Calculated properties

dried amorphous SiO2, with strained, exposed Si and 1.4 free OH per nm², reaction O-H* + SnCl4 → O-SnCl3* + HCl, 1.45 nm² cell, gas at 10 Pa; transition-state theory on rev-vdW-DF2//r²SCAN+rVV10 (remark: this method missed its lab check on sticking probabilities; one patch of a glass that a learned potential made; the slab has a lower form; with estimated vibrations); log10(net TOF / s⁻¹) at 150 °C, without competing reactions -3.6; log10(net TOF / s⁻¹) at 250 °C, without competing reactions -2.9; log10(net TOF / s⁻¹) at 350 °C, without competing reactions -2.4; log10(net TOF / s⁻¹) at 450 °C, without competing reactions -2.0